DFT results

Within r²SCAN with semicore states, an O atom (bonded to 3 In and 1 Ga at 1.90 to 2.29 Å) in amorphous InGaZnO4 (defect-free, quenched sample 5) (remark: such values missed their lab check; a learned potential made the glass) is found to have an electric quadrupole coupling constant C_Q of the O-17 nucleus of -3.20 MHz.